Calculated properties

Crystal, Symmetry, Method, Enthalpy of formation [eV per atom]
orthorhombic silver bismuth oxide Ag4Bi2O5, Pnna, HSE06, -0.5
monoclinic calcium zinc oxide CaZn3O4, Cm, r²SCAN, -1.9